{"formula": "amorphous Si3N4 with 4.3 F and 4.3 NH per nm²", "case": "etch step (*N)2(*NH)SiF + HF(g) + NH3(g) → (*N)(*NH)SiF2 + *NH + NH3(g) (HF breaking the Si-N back bond (to *N), with NH3 as the proton's relay), at the Si that starts bonded to F at 1.59, N at 1.69, N at 1.80 and N at 1.84 Å, whose 1.84 Å bond breaks, 1.16 nm² cell", "xc": "transition-state theory on rev-vdW-DF2//r²SCAN+rVV10", "remark": "r2SCAN+rVV10 missed its lab check on barriers; its edge-sharing tetrahedra may be unusually reactive; one patch of a glass that a learned potential made; one site of one small amorphous model; the surface is metastable, as it has a lower form; this method's largest rise lies between other states", "log₁₀ of the surface reaction rate constant k (s⁻¹) from the adsorbed state at 25 °C": 6.1, "log₁₀ of the surface reaction rate constant k (s⁻¹) from the adsorbed state at 250 °C": 8.8, "log₁₀ of the surface reaction rate constant k (s⁻¹) from the adsorbed state at 600 °C": 10.3}